Relaxed structures from a DFT study of La on Al's site next to Y on Al's site in Al2O3 (R-3c)

They can include metastable forms and reference structures, such as a clean host or a free molecule. Learned potentials proposed many of the starting structures, and made any amorphous part.

A periodic cell (Al74LaO114Y, charge +1, net moment 1 μB), relaxed in DD-r2SCAN (32.2% exact exchange):
190
Lattice="4.7188 10.8976 -4.2966 7.0782 -9.5354 -4.2966 -11.797 -1.3622 -4.2966" pbc="T T T"
O -0.903 1.344 -11.853
O -0.743 -1.455 -11.808
O 1.634 0.122 -11.826
Al 0.002 0.002 -10.986
Al -0.031 -2.688 -10.492
Al -2.355 1.354 -10.52
Al 2.377 1.361 -10.524
O -3.802 -4.088 -9.67
O 0.884 -4.063 -9.653
O -1.646 -2.829 -9.657
O -4.008 -1.267 -9.674
O 0.709 -1.246 -9.655
O 5.446 -1.237 -9.666
O -1.455 -0.01 -9.671
O 3.278 0.013 -9.664
O -4.016 1.217 -9.7
O 0.753 1.217 -9.683
O 5.448 1.256 -9.67
O -1.538 2.788 -9.743
O 3.099 2.841 -9.687
O -3.86 4.033 -9.712
O 0.952 4.085 -9.71
O -1.625 5.418 -9.727
O -1.626 -5.325 -9.644
O 3.058 -2.805 -9.614
Al -4.769 2.675 -8.883
Al 0.079 2.663 -8.902
Al -2.374 6.871 -8.883
Al -4.721 -5.449 -8.839
Al -0.005 -5.444 -8.817
Al -2.381 -1.371 -8.835
Al 2.345 -1.335 -8.819
Al 7.08 -1.303 -8.827
Al 4.728 2.729 -8.841
Al -4.73 -8.168 -8.351
Al -4.754 -0.008 -8.364
Al 4.717 -0.009 -8.364
Al 9.44 0.011 -8.351
Al 2.407 4.147 -8.405
Al -2.359 -4.095 -8.345
Al 2.326 -4.051 -8.345
Al -0.03 -0.009 -8.348
Al -4.712 8.188 -8.343
La -2.266 4.06 -7.797
O 1.557 2.693 -7.617
O -0.924 -9.505 -7.522
O -3.09 -8.284 -7.541
O -5.442 -6.696 -7.539
O -0.725 -6.695 -7.523
O -3.27 -5.457 -7.538
O 1.449 -5.445 -7.534
O -5.429 -4.196 -7.548
O -0.721 -4.196 -7.511
O 3.991 -4.195 -7.534
O -3.083 -2.647 -7.511
O 1.626 -2.612 -7.496
O 6.351 -2.618 -7.542
O -5.641 -1.378 -7.527
O -0.921 -1.371 -7.505
O 3.809 -1.37 -7.519
O 8.525 -1.35 -7.511
O -3.121 -0.205 -7.524
O 1.64 -0.127 -7.532
O 6.352 -0.113 -7.526
O -5.591 1.413 -7.549
O -0.787 1.48 -7.547
O 4.001 1.467 -7.532
O 8.716 1.473 -7.532
O -3.518 2.353 -7.52
O 6.159 2.72 -7.527
O -0.089 3.95 -7.478
O -5.429 3.973 -7.519
O 4.002 3.982 -7.525
O 8.731 3.971 -7.525
O -7.795 5.573 -7.503
O 1.74 5.633 -7.522
O -3.297 5.906 -7.503
O -0.913 6.782 -7.537
O -5.682 6.863 -7.494
O -3.057 8.187 -7.541
Al -2.361 -6.813 -6.709
Al 2.331 -6.812 -6.668
Al -4.724 -2.735 -6.693
Al -0.003 -2.735 -6.671
Al 4.727 -2.723 -6.679
Al 9.452 -2.693 -6.656
Al -2.429 1.21 -6.685
Al 2.441 1.247 -6.653
Al -7.143 1.33 -6.678
Al 7.079 1.356 -6.691
Al 4.737 5.449 -6.68
Al -2.349 9.591 -6.687
Al -7.071 -6.817 -6.612
Al -4.826 5.507 -6.647
Al 0.17 5.6 -6.635
Al 2.367 -9.519 -6.2
Al 4.685 -5.462 -6.186
Al -4.713 -5.444 -6.229
Al 0.002 -5.447 -6.206
Al -7.092 -1.371 -6.212
Al -2.373 -1.416 -6.212
Al 2.37 -1.408 -6.193
Al 7.088 -1.368 -6.206
Al -4.802 2.636 -6.211
Al 4.713 2.713 -6.222
Al -9.44 2.77 -6.18
Al 7.09 6.792 -6.202
Al -2.41 6.9 -6.216
Al 2.434 6.864 -6.199
Y 0.034 2.697 -5.611
O -2.01 2.654 -5.455
O -1.463 5.384 -5.512
O 3.083 -8.054 -5.369
O 0.912 -6.809 -5.377
O 5.633 -6.812 -5.411
O 3.072 -5.562 -5.367
O 7.791 -5.563 -5.403
O -1.623 -5.539 -5.38
O -8.724 -3.956 -5.387
O -3.985 -3.982 -5.371
O 0.73 -3.998 -5.367
O 5.453 -4.004 -5.409
O 3.288 -2.757 -5.372
O -6.153 -2.706 -5.382
O -1.435 -2.727 -5.363
O -8.725 -1.468 -5.377
O -4 -1.494 -5.367
O 0.733 -1.538 -5.353
O 5.462 -1.509 -5.378
O 3.182 0.035 -5.385
O -6.404 0.095 -5.354
O -1.645 0.104 -5.385
O 1.097 1.011 -5.357
O 5.62 1.341 -5.391
O -8.566 1.367 -5.399
O -6.395 2.606 -5.362
O 3.051 2.594 -5.389
O -4.026 4.214 -5.448
O 5.41 4.185 -5.38
O 3.331 5.497 -5.351
O 0.747 6.828 -5.378
O 3.102 8.319 -5.36
O 0.926 9.569 -5.362
O -3.907 1.269 -5.34
O 0.934 4.517 -5.299
O 5.467 6.713 -5.349
Al 4.72 -8.169 -4.539
Al -2.344 -4.064 -4.535
Al 2.363 -4.103 -4.519
Al -4.777 -0.053 -4.52
Al -0.012 -0.12 -4.502
Al -9.45 0 -4.547
Al 4.763 -0.044 -4.538
Al -2.458 4.138 -4.496
Al 2.475 4.134 -4.496
Al 4.728 8.185 -4.515
Al 0.03 -2.757 -4.052
Al 4.718 -2.752 -4.05
Al -4.706 -2.732 -4.07
Al -7.086 1.371 -4.056
Al -2.471 1.358 -4.068
Al 4.748 5.48 -4.053
Al 2.37 -6.814 -4.044
Al 2.388 1.268 -4.037
Al 0.081 5.513 -4.014
O -0.723 1.329 -3.389
O -0.879 4.053 -3.364
O 1.577 2.811 -3.345
O 1.63 -5.346 -3.231
O -0.873 -4.064 -3.204
O 3.809 -4.105 -3.221
O -3.065 -2.809 -3.226
O 1.649 -2.849 -3.218
O -5.43 -1.26 -3.216
O -0.722 -1.255 -3.217
O 4.004 -1.275 -3.219
O -3.283 -0.002 -3.208
O 1.437 -0.042 -3.174
O -5.462 1.246 -3.206
O 3.975 1.218 -3.217
O -3.114 2.852 -3.207
O 3.799 4.098 -3.212
O 1.673 5.368 -3.15
Al 2.37 -1.391 -2.37
Al -2.363 -1.342 -2.379
Al -0.005 2.719 -2.378
Al 0.028 -0.032 -1.884
O 0.914 -1.369 -1.053
O -1.623 -0.082 -1.108
O 0.712 1.476 -1.112

A periodic cell (Al74LaO114Y), relaxed in DD-r2SCAN (32.2% exact exchange):
190
Lattice="4.7188 10.8976 -4.2966 7.0782 -9.5354 -4.2966 -11.797 -1.3622 -4.2966" pbc="T T T"
O -0.905 1.346 -11.854
O -0.746 -1.454 -11.809
O 1.631 0.125 -11.823
Al -0.001 0.01 -10.985
Al -0.037 -2.685 -10.496
Al -2.346 1.364 -10.512
Al 2.365 1.369 -10.509
O -3.803 -4.088 -9.667
O 0.882 -4.065 -9.655
O -1.648 -2.832 -9.657
O -4.006 -1.271 -9.672
O 0.707 -1.247 -9.659
O 5.443 -1.228 -9.662
O -1.461 -0.018 -9.676
O 3.275 0.019 -9.657
O -4.013 1.213 -9.698
O 0.733 1.225 -9.682
O 5.457 1.258 -9.674
O -1.539 2.795 -9.741
O 3.122 2.837 -9.702
O -3.881 4.026 -9.731
O 0.969 4.078 -9.707
O -1.641 5.435 -9.739
O -1.63 -5.328 -9.646
O 3.05 -2.802 -9.61
Al -4.776 2.665 -8.885
Al -2.375 6.883 -8.88
Al -4.722 -5.448 -8.829
Al -0.007 -5.445 -8.815
Al -2.381 -1.374 -8.831
Al 2.342 -1.336 -8.816
Al 7.082 -1.31 -8.829
Al 0.092 2.703 -8.84
Al 4.734 2.726 -8.839
Al -4.727 -8.165 -8.35
Al -4.753 -0.01 -8.361
Al -0.028 -0.004 -8.361
Al 4.727 -0.014 -8.362
Al 9.438 0.013 -8.353
Al 2.379 4.071 -8.357
Al -2.361 -4.1 -8.343
Al 2.332 -4.055 -8.342
Al -4.716 8.195 -8.343
La -2.34 4.075 -7.799
O -5.604 1.409 -7.552
O -0.815 1.467 -7.568
O 1.604 2.589 -7.603
O -0.223 4.076 -7.554
O -0.925 -9.5 -7.524
O -3.087 -8.28 -7.537
O -5.441 -6.693 -7.534
O -0.721 -6.692 -7.525
O -3.269 -5.457 -7.529
O 1.452 -5.447 -7.535
O -5.429 -4.193 -7.548
O -0.721 -4.198 -7.512
O 3.989 -4.196 -7.531
O -3.083 -2.653 -7.508
O 1.626 -2.622 -7.494
O 6.35 -2.615 -7.538
O -5.643 -1.378 -7.526
O -0.921 -1.373 -7.508
O 3.812 -1.373 -7.521
O 8.527 -1.353 -7.513
O -3.123 -0.215 -7.517
O 1.634 -0.154 -7.531
O 6.362 -0.115 -7.526
O 4.05 1.452 -7.526
O 8.717 1.473 -7.531
O -3.533 2.319 -7.513
O 6.174 2.725 -7.525
O -5.424 3.975 -7.521
O 4.009 3.97 -7.52
O 8.732 3.973 -7.526
O -7.798 5.572 -7.503
O 1.744 5.619 -7.514
O -3.32 5.948 -7.499
O -0.934 6.819 -7.533
O -5.692 6.867 -7.496
O -3.065 8.211 -7.54
Al -2.352 -6.812 -6.687
Al 2.338 -6.811 -6.668
Al -4.727 -2.738 -6.69
Al -0.002 -2.737 -6.671
Al 4.724 -2.723 -6.678
Al 9.448 -2.699 -6.657
Al -2.433 1.205 -6.673
Al -7.152 1.331 -6.68
Al 2.443 1.268 -6.722
Al 7.084 1.357 -6.69
Al 4.73 5.444 -6.683
Al 0.135 5.587 -6.675
Al -2.351 9.604 -6.685
Al -7.07 -6.816 -6.604
Al -4.833 5.517 -6.643
Al 2.373 -9.519 -6.202
Al -4.716 -5.454 -6.212
Al 0 -5.452 -6.2
Al 4.699 -5.459 -6.191
Al -7.096 -1.366 -6.216
Al -2.371 -1.423 -6.208
Al 2.365 -1.396 -6.195
Al 7.086 -1.37 -6.207
Al -4.803 2.63 -6.209
Al 4.713 2.708 -6.219
Al -9.449 2.763 -6.187
Al 7.084 6.796 -6.209
Al -2.413 6.911 -6.212
Al 2.417 6.851 -6.2
Y 0.086 2.717 -5.843
O -4.017 4.21 -5.451
O -1.481 5.41 -5.486
O 3.088 -8.054 -5.371
O 0.921 -6.81 -5.377
O 5.635 -6.811 -5.404
O -1.617 -5.556 -5.37
O 3.078 -5.56 -5.37
O 7.789 -5.559 -5.395
O -3.989 -3.986 -5.363
O 0.73 -3.999 -5.369
O 5.45 -3.997 -5.4
O -8.731 -3.949 -5.39
O 3.284 -2.75 -5.372
O -6.155 -2.698 -5.386
O -1.439 -2.739 -5.363
O -8.728 -1.462 -5.378
O -4 -1.494 -5.364
O 0.728 -1.537 -5.352
O 5.46 -1.505 -5.378
O 3.18 0.045 -5.397
O -6.401 0.098 -5.355
O -1.645 0.095 -5.379
O 1.088 1.026 -5.352
O 5.627 1.341 -5.388
O -8.562 1.37 -5.395
O -6.394 2.609 -5.363
O -1.963 2.64 -5.438
O 3.062 2.6 -5.375
O 5.409 4.185 -5.38
O 5.463 6.715 -5.351
O 0.732 6.824 -5.39
O 3.097 8.312 -5.362
O 0.926 9.566 -5.363
O -3.899 1.273 -5.331
O 0.916 4.514 -5.299
O 3.326 5.493 -5.349
Al 4.723 -8.168 -4.535
Al -2.342 -4.093 -4.532
Al 2.363 -4.101 -4.523
Al -0.007 -0.104 -4.502
Al -9.45 0.005 -4.539
Al -4.772 -0.049 -4.517
Al 4.755 -0.04 -4.542
Al -2.437 4.129 -4.498
Al 2.46 4.132 -4.494
Al 4.723 8.189 -4.52
Al 0.023 -2.755 -4.053
Al -4.705 -2.728 -4.067
Al 2.384 1.282 -4.062
Al -7.086 1.373 -4.056
Al -2.446 1.36 -4.062
Al 4.745 5.48 -4.055
Al 2.374 -6.81 -4.045
Al 4.718 -2.75 -4.049
Al 0.061 5.508 -4.03
O -0.725 1.298 -3.336
O 1.595 2.821 -3.315
O -0.894 4.069 -3.325
O 1.623 -5.343 -3.239
O -0.874 -4.067 -3.203
O 3.803 -4.104 -3.225
O -3.067 -2.814 -3.226
O 1.645 -2.846 -3.219
O -5.429 -1.253 -3.217
O -0.723 -1.26 -3.219
O 4.001 -1.274 -3.221
O -3.278 -0.002 -3.207
O 1.441 -0.037 -3.179
O -5.459 1.249 -3.207
O 3.971 1.217 -3.219
O -3.11 2.849 -3.208
O 3.799 4.106 -3.209
O 1.662 5.371 -3.155
Al 2.364 -1.383 -2.372
Al -2.36 -1.348 -2.38
Al -0.003 2.722 -2.39
Al 0.019 -0.013 -1.895
O 0.907 -1.36 -1.057
O -1.627 -0.089 -1.101
O 0.715 1.481 -1.104

A periodic cell (Al74LaO114Y, charge +1, net moment 1 μB), relaxed in r2SCAN:
190
Lattice="4.7594 10.9914 -4.332 7.1392 -9.6175 -4.332 -11.8986 -1.3739 -4.332" pbc="T T T"
O -0.91 1.355 -11.951
O -0.748 -1.469 -11.906
O 1.648 0.122 -11.923
Al 0.002 0.003 -11.081
Al -0.032 -2.713 -10.577
Al -2.369 1.366 -10.604
Al 2.396 1.371 -10.606
O -4.041 -1.277 -9.752
O -1.468 -0.012 -9.751
O -4.046 1.232 -9.773
O 0.754 1.225 -9.766
O 5.5 1.265 -9.752
O -1.544 2.814 -9.827
O 3.136 2.858 -9.772
O -3.897 4.063 -9.793
O 0.969 4.114 -9.784
O -1.646 5.466 -9.809
O -1.642 -5.372 -9.722
O -3.835 -4.123 -9.746
O 0.892 -4.101 -9.733
O -1.66 -2.855 -9.735
O 3.08 -2.832 -9.694
O 0.714 -1.26 -9.737
O 5.492 -1.247 -9.744
O 3.307 0.012 -9.742
Al -4.828 2.692 -8.957
Al 0.101 2.693 -8.955
Al -2.394 6.935 -8.953
Al -4.761 -5.497 -8.911
Al -0.009 -5.49 -8.886
Al -2.399 -1.383 -8.909
Al 2.364 -1.348 -8.893
Al 7.142 -1.316 -8.9
Al 4.776 2.748 -8.916
Al -4.766 -8.24 -8.42
Al -2.38 -4.131 -8.41
Al 2.348 -4.087 -8.407
Al -4.794 -0.017 -8.434
Al -0.029 -0.011 -8.424
Al 4.762 -0.014 -8.431
Al 9.521 0.011 -8.417
Al 2.42 4.146 -8.447
Al -4.756 8.26 -8.411
La -2.301 4.082 -7.887
O 1.587 2.666 -7.674
O -0.93 -9.59 -7.585
O -3.113 -8.355 -7.601
O -5.485 -6.754 -7.598
O -0.729 -6.753 -7.583
O -3.297 -5.504 -7.593
O 1.462 -5.493 -7.595
O -5.477 -4.234 -7.605
O -0.728 -4.233 -7.57
O 4.024 -4.231 -7.594
O -3.11 -2.667 -7.571
O 1.639 -2.638 -7.556
O 6.406 -2.639 -7.601
O -5.69 -1.391 -7.589
O -0.93 -1.381 -7.567
O 3.842 -1.384 -7.582
O 8.6 -1.363 -7.571
O -3.148 -0.199 -7.585
O 1.649 -0.139 -7.596
O 6.411 -0.115 -7.587
O -5.63 1.425 -7.613
O -0.807 1.5 -7.622
O 4.058 1.473 -7.593
O 8.793 1.487 -7.592
O -3.564 2.377 -7.571
O 6.22 2.744 -7.587
O -5.479 4.005 -7.579
O 4.043 4.01 -7.584
O 8.807 4.006 -7.585
O -0.178 4.082 -7.588
O -7.864 5.621 -7.564
O 1.75 5.669 -7.578
O -3.325 5.948 -7.564
O -5.731 6.919 -7.558
O -0.931 6.864 -7.597
O -3.09 8.253 -7.6
Al -2.376 -6.874 -6.756
Al -7.125 -6.877 -6.679
Al 2.356 -6.87 -6.725
Al -4.767 -2.76 -6.748
Al -0.002 -2.759 -6.726
Al 4.767 -2.747 -6.735
Al 9.531 -2.719 -6.712
Al -2.448 1.218 -6.726
Al -7.206 1.342 -6.734
Al 2.457 1.277 -6.749
Al 7.143 1.368 -6.749
Al 4.775 5.492 -6.736
Al -4.868 5.554 -6.701
Al 0.148 5.665 -6.696
Al -2.368 9.672 -6.743
Al -4.748 -5.496 -6.272
Al -7.153 -1.38 -6.264
Al -2.392 -1.433 -6.258
Al 7.149 -1.381 -6.254
Al 4.752 2.733 -6.271
Al 7.147 6.859 -6.255
Al -2.433 6.957 -6.259
Al 2.391 -9.602 -6.25
Al 0.001 -5.497 -6.249
Al 4.733 -5.508 -6.236
Al 2.389 -1.412 -6.242
Al -4.849 2.673 -6.241
Al -9.524 2.79 -6.231
Al 2.45 6.918 -6.246
Y 0.059 2.726 -5.778
O 5.684 -6.87 -5.452
O -2.002 2.674 -5.5
O -4.056 4.247 -5.49
O -1.483 5.447 -5.543
O 3.113 -8.123 -5.414
O 0.925 -6.869 -5.419
O -1.635 -5.599 -5.415
O 3.103 -5.61 -5.411
O 7.859 -5.61 -5.444
O -8.8 -3.99 -5.431
O -4.022 -4.018 -5.411
O 0.737 -4.035 -5.407
O 5.499 -4.035 -5.448
O -1.449 -2.758 -5.406
O 3.315 -2.777 -5.415
O -6.207 -2.728 -5.428
O 0.737 -1.55 -5.397
O -8.798 -1.48 -5.421
O -4.034 -1.505 -5.411
O 5.509 -1.52 -5.422
O 3.207 0.044 -5.437
O -6.454 0.099 -5.401
O -1.659 0.102 -5.427
O 1.101 1.029 -5.401
O -3.933 1.289 -5.382
O -8.636 1.379 -5.441
O 5.673 1.354 -5.433
O -6.453 2.63 -5.403
O 3.081 2.62 -5.43
O 5.454 4.221 -5.425
O 3.356 5.54 -5.393
O 5.513 6.769 -5.393
O 0.75 6.887 -5.423
O 3.128 8.387 -5.404
O 0.935 9.65 -5.406
O 0.928 4.553 -5.349
Al 4.765 -8.24 -4.579
Al -2.365 -4.114 -4.572
Al 2.386 -4.137 -4.561
Al -9.53 0 -4.586
Al -4.814 -0.049 -4.558
Al 4.798 -0.042 -4.581
Al 4.767 8.257 -4.556
Al -0.008 -0.112 -4.539
Al -2.466 4.173 -4.535
Al 2.487 4.166 -4.535
Al 2.394 -6.873 -4.077
Al -4.745 -2.751 -4.101
Al 0.027 -2.78 -4.082
Al 4.759 -2.773 -4.082
Al 2.408 1.287 -4.082
Al -7.147 1.382 -4.085
Al -2.478 1.371 -4.089
Al 4.782 5.529 -4.083
Al 0.073 5.554 -4.046
O -0.73 1.327 -3.394
O 1.601 2.84 -3.36
O -0.895 4.097 -3.372
O 1.647 -5.394 -3.252
O -3.092 -2.838 -3.252
O -0.883 -4.104 -3.229
O 3.841 -4.141 -3.246
O 1.662 -2.873 -3.243
O -5.477 -1.268 -3.245
O -0.728 -1.268 -3.244
O 4.037 -1.285 -3.247
O -3.309 -0.003 -3.235
O 1.452 -0.039 -3.204
O 4.011 1.231 -3.246
O -5.506 1.259 -3.234
O -3.137 2.876 -3.236
O 3.834 4.134 -3.238
O 1.684 5.413 -3.179
Al -2.381 -1.357 -2.401
Al 2.39 -1.398 -2.394
Al -0.002 2.743 -2.408
Al 0.026 -0.025 -1.901
O 0.922 -1.379 -1.064
O -1.637 -0.087 -1.115
O 0.721 1.49 -1.119

A periodic cell (Al74LaO114Y), relaxed in r2SCAN:
190
Lattice="4.7594 10.9914 -4.332 7.1392 -9.6175 -4.332 -11.8986 -1.3739 -4.332" pbc="T T T"
O -0.913 1.357 -11.952
O -0.752 -1.467 -11.906
O 1.645 0.126 -11.92
Al -0.001 0.01 -11.077
Al -0.036 -2.709 -10.581
Al -2.367 1.375 -10.596
Al 2.386 1.381 -10.594
O -4.041 -1.281 -9.752
O -1.473 -0.018 -9.756
O -4.048 1.224 -9.777
O 0.739 1.236 -9.762
O 5.504 1.268 -9.754
O -1.554 2.819 -9.821
O 3.148 2.862 -9.782
O -3.914 4.063 -9.812
O 0.976 4.114 -9.787
O -1.654 5.481 -9.82
O -1.643 -5.374 -9.725
O -3.836 -4.123 -9.747
O 0.89 -4.1 -9.735
O -1.662 -2.856 -9.736
O 3.077 -2.827 -9.689
O 0.713 -1.258 -9.739
O 5.49 -1.239 -9.741
O 3.303 0.019 -9.736
Al -4.815 2.69 -8.96
Al -2.394 6.94 -8.955
Al -4.763 -5.495 -8.904
Al -0.007 -5.491 -8.889
Al -2.401 -1.385 -8.907
Al 2.362 -1.347 -8.89
Al 7.143 -1.322 -8.904
Al 0.091 2.726 -8.915
Al 4.775 2.749 -8.914
Al -4.768 -8.235 -8.417
Al -2.381 -4.135 -8.41
Al 2.353 -4.089 -8.408
Al -4.795 -0.011 -8.428
Al -0.029 -0.004 -8.429
Al 4.768 -0.014 -8.429
Al 9.519 0.012 -8.419
Al 2.4 4.106 -8.423
Al -4.756 8.265 -8.41
La -2.359 4.11 -7.867
O 1.615 2.614 -7.666
O -0.933 -9.583 -7.586
O -3.113 -8.351 -7.599
O -5.488 -6.751 -7.595
O -0.727 -6.749 -7.587
O -3.297 -5.503 -7.591
O 1.464 -5.493 -7.597
O -5.476 -4.229 -7.611
O -0.727 -4.234 -7.573
O 4.023 -4.232 -7.593
O -3.11 -2.675 -7.57
O 1.639 -2.644 -7.556
O 6.406 -2.638 -7.6
O -5.692 -1.39 -7.589
O -0.929 -1.385 -7.57
O 3.845 -1.385 -7.583
O 8.601 -1.365 -7.575
O -3.149 -0.215 -7.58
O 1.648 -0.155 -7.593
O 6.417 -0.116 -7.588
O -5.65 1.422 -7.613
O -0.821 1.479 -7.631
O 4.084 1.465 -7.588
O 8.792 1.486 -7.593
O -3.562 2.343 -7.573
O 6.226 2.748 -7.587
O -5.472 4.009 -7.582
O 4.043 4.004 -7.582
O 8.807 4.007 -7.588
O -0.229 4.11 -7.616
O -7.865 5.62 -7.565
O 1.757 5.667 -7.576
O -3.345 5.995 -7.559
O -5.74 6.925 -7.558
O -0.942 6.879 -7.595
O -3.092 8.279 -7.601
Al 2.462 1.281 -6.779
Al -7.131 -6.875 -6.66
Al -2.372 -6.871 -6.744
Al 2.358 -6.869 -6.725
Al -4.768 -2.762 -6.748
Al -0.002 -2.76 -6.728
Al 4.765 -2.747 -6.735
Al 9.529 -2.722 -6.714
Al -2.451 1.218 -6.731
Al -7.213 1.343 -6.738
Al 7.145 1.369 -6.747
Al 4.771 5.491 -6.741
Al -4.873 5.562 -6.699
Al 0.134 5.634 -6.731
Al -2.371 9.685 -6.743
Al 2.394 -9.601 -6.251
Al -4.756 -5.501 -6.261
Al -7.157 -1.377 -6.265
Al -2.392 -1.435 -6.257
Al 7.148 -1.382 -6.256
Al -4.843 2.654 -6.258
Al 4.754 2.731 -6.268
Al 7.144 6.855 -6.258
Al -2.433 6.969 -6.26
Al 0 -5.499 -6.249
Al 4.739 -5.507 -6.24
Al 2.386 -1.408 -6.244
Al -9.531 2.787 -6.235
Al 2.438 6.909 -6.25
Y 0.084 2.742 -5.893
O -1.977 2.661 -5.481
O -4.052 4.245 -5.495
O -1.493 5.459 -5.528
O 3.114 -8.123 -5.415
O 0.929 -6.869 -5.421
O 5.683 -6.869 -5.447
O -1.631 -5.604 -5.414
O 3.105 -5.608 -5.414
O 7.857 -5.607 -5.439
O -8.805 -3.984 -5.434
O -4.024 -4.02 -5.408
O 0.736 -4.033 -5.412
O 5.496 -4.031 -5.444
O -1.451 -2.763 -5.407
O 3.312 -2.774 -5.416
O -6.209 -2.722 -5.43
O -8.803 -1.475 -5.422
O -4.035 -1.507 -5.409
O 0.733 -1.548 -5.397
O 5.507 -1.518 -5.423
O 3.205 0.047 -5.441
O -6.456 0.098 -5.399
O -1.66 0.095 -5.424
O 1.096 1.039 -5.396
O -3.932 1.285 -5.375
O -8.635 1.382 -5.439
O 5.676 1.352 -5.432
O -6.448 2.631 -5.406
O 3.09 2.622 -5.418
O 5.457 4.222 -5.425
O 3.355 5.539 -5.394
O 5.509 6.772 -5.395
O 0.739 6.881 -5.435
O 3.123 8.383 -5.406
O 0.934 9.648 -5.408
O 0.922 4.55 -5.342
Al 4.764 -8.238 -4.574
Al -2.363 -4.129 -4.571
Al 2.383 -4.136 -4.562
Al -9.531 0.005 -4.579
Al -4.813 -0.049 -4.557
Al 4.794 -0.04 -4.582
Al 4.764 8.26 -4.559
Al -0.008 -0.102 -4.541
Al -2.457 4.165 -4.538
Al 2.481 4.166 -4.533
Al 2.395 -6.869 -4.076
Al -4.746 -2.751 -4.099
Al 0.023 -2.778 -4.084
Al 4.758 -2.774 -4.08
Al 2.403 1.295 -4.093
Al -7.147 1.385 -4.087
Al -2.467 1.372 -4.094
Al 4.786 5.527 -4.087
Al 0.062 5.553 -4.06
O -0.733 1.309 -3.362
O -0.902 4.105 -3.351
O 1.637 -5.389 -3.266
O 3.836 -4.139 -3.251
O -3.093 -2.838 -3.253
O 1.61 2.845 -3.341
O -0.882 -4.103 -3.229
O 1.659 -2.87 -3.245
O -5.476 -1.263 -3.244
O -0.729 -1.27 -3.246
O 4.035 -1.284 -3.247
O -3.307 -0.002 -3.233
O 1.453 -0.037 -3.205
O 4.005 1.228 -3.245
O -5.506 1.26 -3.233
O -3.136 2.874 -3.234
O 3.831 4.141 -3.236
O 1.677 5.416 -3.181
Al -2.38 -1.36 -2.402
Al 2.385 -1.395 -2.394
Al -0.003 2.745 -2.411
Al 0.02 -0.014 -1.908
O 0.915 -1.373 -1.066
O -1.64 -0.09 -1.11
O 0.722 1.494 -1.113
